DFT results

According to HISS, a (11-20) thin film of BiSrO3 (about 12 Å thick, orientation given in the ordered crystal's axes, with selenium in place of the outermost oxygen) has an ionization energy of 6.86 eV.
According to BLYP, La_Ba (14-fold site) in Ag2Ba3 (No. 148) (1 out of 18) (remark: doubtful: it includes the strain energy of another functional's geometry) has a substitution energy of 0.53 eV.